Compound & Symmetry & Theory & Result \\
\hline
BaSnNbN3 & P4/nmm & r²SCAN & crystal density 6.25 g/cm3; signed distance to the hull of all other phases (positive above) 57 meV per atom; E_coh per atom 5.18 eV/atom \\
CsMnSe2 & I-42d & r²SCAN & crystal density 4.38 g/cm3; E_coh per atom 3.27 eV/atom; N(EF) 0.429 per eV per atom \\
NaCuO2 (sodium cuprate(III)) & C2/m & r2SCAN+U & crystal density 4.34 g/cm3; signed distance to the hull of all other phases (positive above) -62 meV per atom \\
Sr2CoSe4 & Pbcm & r²SCAN & crystal density 5.03 g/cm3; signed distance to the hull of all other phases (positive above) 183 meV per atom; E_coh per atom 3.95 eV/atom \\